DFT results

Compound & Space group & System & Theory & Remark & Result \\
\hline
GeSi3 & P21/m & 4.5 GPa & PET-OMat-S (machine-learned potential) & - & frequency of the lowest Γ-point optical mode (negative values denote imaginary frequencies) 63.57 cm^-1 \\
AgCuAl2 & Pmm2 & - & DFT (PBE) & doubtful: it includes the strain energy of another functional's geometry & enthalpy of formation -0.1 eV atom⁻¹ \\